crystal; space group; case; functional; remark; result
Cd4HgSe5; R3m; -; r²SCAN+rVV10 and r²SCAN; -; "centre of the most intense infrared absorption band 168 1/cm; IR intensity of the most intense mode 675 km/mol; total infrared intensity 1729 km/mol; ωLO,max 202 1/cm"
AlLa3NiS7; P63; -; DFT-r2SCAN; without LO-TO splitting; top zone-centre optical mode 478 1/cm
BiNiB3O7; Aem2; at 600 K; r²SCAN+U; -; "median phonon MFP for thermal transport 18 nm; median heat-carrier speed 3.2 km s⁻¹; median τ of heat-carrying phonons 8.8 ps"
BLiO5U; P21/c; T/K = 600; DFT-r2SCAN; -; "ω at 50% κph accumulation (100 nm grains) 50 1/cm; ω at 90% κph accumulation (100 nm grains) 251 1/cm"
AlCOSc; R-3m; -; DFT-r2SCAN; -; "u_rms,∥c(Sc, 298 K) 0.103 Å; u_rms,⊥c(Sc, 298 K) 0.058 Å; u_rms,∥c(Al, 298 K) 0.055 Å; u_rms,⊥c(Al, 298 K) 0.061 Å; u_rms,∥c(C, 298 K) 0.076 Å; u_rms,⊥c(C, 298 K) 0.059 Å"
AsS3Tl3; R3m; -; r²SCAN+rVV10 and r²SCAN; -; "largest longitudinal piezoelectric stress constant 0.69 C m⁻²; max. longitudinal piezo coefficient d 24.4 pC/N; max. piezo charge constant d (shear mode) 37.9 pC/N; magnitude of dh 14.1 pC/N; piezoelectric voltage constant g33 maximized over crystal orientation 132 mV m/N; largest squared thickness coupling factor 7.1 %"
gamma-dicalcium silicate; -; -; DFT-r2SCAN; -; "compliance coefficient S11 (0 K) 10.9 1/TPa; compliance coefficient S22 (0 K) 8.67 1/TPa; compliance coefficient S33 (0 K) 6.93 1/TPa; compliance coefficient S12 (0 K) -3.47 1/TPa; compliance coefficient S13 (0 K) -2.54 1/TPa; compliance coefficient S23 (0 K) -1.96 1/TPa"
Na2AgSb; Cmcm; -; r²SCAN+rVV10; -; "Na root mean square displacement (1D RMSD) at 0 K 0.078 Å; Ag root mean square displacement (1D RMSD) at 0 K 0.049 Å; Sb root mean square displacement (1D RMSD) at 0 K 0.042 Å"
AgCuF4; P21/c; -; PBEsol+U; -; ωLO,max 556 1/cm
ErO8P2Rb3; P-3m1; p-type transport; DFT-HSE06; The holes are so heavy that they may hop rather than move in bands, which the calculation assumes; "peak thermoelectric power factor per relaxation time at room temperature 21 ×10¹⁰ W/(m K² s); peak thermoelectric power factor per relaxation time at 600 K 23 ×10¹⁰ W/(m K² s); peak thermoelectric power factor per relaxation time at 900 K 22 ×10¹⁰ W/(m K² s)"
Ba3PtS2; Immm; at 600 K; r²SCAN+rVV10; -; "lattice thermal conductivity κL 1.7 W/mK; isotope-pure lattice thermal conductivity (LTC) 1.7 W/mK; lattice thermal conductivity κL for 100 nm grains 1.3 W/mK; lattice contribution to the thermal diffusivity 1.4 mm²/s; constant-volume volumetric heat capacity ρc_v 1.27 MJ/(m³ K); heat-capacity-weighted phonon–phonon linewidth in per cent of frequency 3.8"
CaF5Fe; P21/c; T/K = 300; r²SCAN+U; -; "median phonon MFP for thermal transport 10 nm; median heat-carrier speed 2.4 km s⁻¹; median τ of heat-carrying phonons 3.0 ps"
ilmenite magnesium titanate; -; -; DFT-r2SCAN; -; "hole polaron binding energy (Fröhlich model) 360 meV; Fröhlich binding energy for electrons 466 meV"
Ag2CdGeTe2Se2; C2; holes; r²SCAN+SOC; The undoped crystal's own electrons and holes change the coefficient by 10 μV/K or more up to 10¹⁹ per cm³ at 600 K and up to 10²⁰ at 900 K, and the second set's often at heavier doping and lower temperature too. Those values, of which some even have their sign reversed, hang on the gap, and on giving electrons and holes the same relaxation time. r2SCAN usually makes a gap too narrow. HSE06 gives these bands a gap of 0.67 eV; "Seebeck coefficient at 900 K and a carrier concentration of 1e+18 cm⁻³ -107 μV K⁻¹; Seebeck coefficient at 900 K and a carrier concentration of 1e+19 cm⁻³ 77 μV K⁻¹; Seebeck coefficient at 900 K and a carrier concentration of 1e+20 cm⁻³ 289 μV K⁻¹; Seebeck coefficient at 900 K and a carrier concentration of 1e+21 cm⁻³ 141 μV K⁻¹"
palladium nitrate; P21/c; electron carriers; r²SCAN+SOC; The electrons are so heavy that they may hop rather than move in bands, which the calculation assumes; "Seebeck coefficient at 900 K and a carrier concentration of 1e+18 cm⁻³ -842 μV K⁻¹; Seebeck coefficient at 900 K and a carrier concentration of 1e+19 cm⁻³ -649 μV K⁻¹; Seebeck coefficient at 900 K and a carrier concentration of 1e+20 cm⁻³ -450 μV K⁻¹; Seebeck coefficient at 900 K and a carrier concentration of 1e+21 cm⁻³ -249 μV K⁻¹"
LaCuOS; P4/nmm; -; DFT-r2SCAN; -; "relative change in cell parameter a (%) for a relative volume change of 1% 0.26; percentage change in lattice constant c for a volume change of 1% 0.49"
B8O; Cm; -; DFT-r2SCAN; -; "largest linear electro-optic coefficient 0.84 pm/V; max. electro-optic FOM (n³r) 13.1 pm/V; maximum n³r/ε with ε along the applied field 1.86 pm/V"
Ba2CaCuF14Ga2; C2/c; T/K = 300; DFT-r2SCAN; -; "κL along a in a single 100 nm grain 0.94 W/mK; b-axis lattice thermal conductivity of a single 100 nm grain 1.3 W/mK; κL ∥ c (within one 100 nm grain) 1.1 W/mK"
P2S7Zn2; C2; T/K = 600; DFT-r2SCAN; -; "cubic force at classical thermal amplitudes (% of harmonic) 23; percentage share of four-phonon interactions in the scattering of heat-conducting phonons 18; coherences' conductivity κC as a percentage of total lattice thermal conductivity 7"
O5PbTi2; Pmmn; -; DFT-r2SCAN; -; "Fröhlich polaron constant α of conduction electrons 4.45; binding energy of the electron polaron 226 meV; αh 3.97; hole polaron binding energy 205 meV; hole polaron effective mass 4.2 m0; ⟨ħω_LO⟩ 48 meV"
BaPdSn3; I4mm; -; PBEsol+SOC; -; "a-axis plasma energy 4.7 eV; plasma energy along the c axis 3.7 eV"
Tl2SiSe3; P-1; -; DFT-HSE06; -; "optical permittivity ε_opt 7.28; refractive index 2.70; refractive index anisotropy (Δn) 0.276; R (below Eg) 0.211; high-frequency polarizability α∞ 27.7 Å³ per formula unit"
Ge(TeO3)2; P21/c; -; DFT-r2SCAN; -; "slope of ω(P) for the highest-energy phonon -4.5 cm-1/GPa; Grüneisen constant of the highest-frequency vibration -0.20; lowest Grüneisen parameter among modes from 50 cm-1 upward -0.23; B 36 GPa"
1T-titanium ditelluride; -; T/K = 300; r²SCAN+rVV10; -; "median heat-carrier speed in the least thermally conductive direction 0.96 km s⁻¹; median phonon lifetime (heat-carrying modes, minimum-κ direction) 52 ps"